Q: What does HSE give for the (041) facet of orthorhombic neptunium triiodide (NpI3) in Cmcm (outermost layer I, subsurface I, I, Np and I, from the bulk band edges)?
A: The ionization energy is 6.41 eV.